- α-cristobalite SiO$_{2}$(101) surface with 4.9 single silanol groups per nm², band of the Ta-O stretch of OH bonded to Ta (one mode per cell) at the reacting site after the step Ta-O-H* + HfCl4 → Ta-O-HfCl3* + HCl (earlier: TaCl5 binds at O-H and loses Cl as HCl, then H2O replaces the grafted group's Cl with OH, releasing HCl (four times)), simulation cell of 1.6 nm²: DFT-PBEsol (remark: such values missed their lab check in r2SCAN+rVV10; the product may have lower forms; less sure, as it couples to atoms that were held) harmonic frequency ω 758 1/cm
- otherwise H-covered Si(111), band of the bend of SiH bonded to three Si (4 modes per cell) beside the reacting site before the step B2H6(g) → BH3* + BH3(g) (at two neighbouring top atoms (bare Si and bare Si)), 1.2 nm² cell: rev-vdW-DF2 intensity-weighted centroid of the harmonic frequencies 602 1/cm
- β-Si3N4(0001) with 6.0 NH2 and 6.0 NH per nm², gain peak (mostly the bend of NH bonded to two Si) in the infrared difference spectrum (after less before, reacting groups only, field normal to the surface, 20 cm-1 line width) of the step N-H* + HfCl4 → N-HfCl3* + HCl, 1.5 nm² cell: r2SCAN+rVV10 (remark: such values missed their lab check in r2SCAN+rVV10; the product may have lower forms) harmonic frequency ω 1159 1/cm